DFT results

Mn4NiBiTe [Ima2] by r2SCAN => site magnetic moment (max.) 3.92 Bohr magnetons, spontaneous magnetization 1.45 T, absolute value of the spin polarization at E_F 93 %, energetic preference for ferromagnetism over the lowest-lying alternative ordering 28.9 meV per magnetic atom
Ga2S3 [C2/m], (100) surface by r2SCAN => VBM depth below vacuum 6.49 eV
Sc6Ir2O [P21/c] by r2SCAN => E_f -1.29 eV/atom
MgTa2N4 [Cmcm] by r2SCAN => E_f -1.21 eV/atom